PBEsol on HSE06 geometries run on h-boron nitride, defect pair of a vacant B site and N-site O, at the measured lattice, charge 0, spin 1, about C2v symmetry, nucleus: B with 3 N at 1.40 to 1.45 Å, 1.4 Å from the atom with the most spin, mean of 2 alike finished: ¹¹B isotropic HFCC = -4.97 MHz, ¹¹B anisotropic hyperfine constant b (A∥ = a + 2b) = 3.35 MHz, ¹¹B quadrupolar coupling constant CQ = 3.19 MHz, integrated spin magnetization in the atom's Voronoi volume = 0.011 electrons